DFT results

Q: What does DFT-HSE06 give for the (010) face of In₂Sn₅ in No. 71 (film thickness 11.2 Å) (remark: doubtful)?
A: The density of states within about 0.2 eV of the Fermi level is 0.412 states/eV per atom.

Task: estimate the rev-vdW-DF2 result for the (100) surface of CaScPt2Al in I-4m2 (8.3 Å film).
Answer: density of states within about 0.2 eV of the Fermi level 0.615 states/eV per atom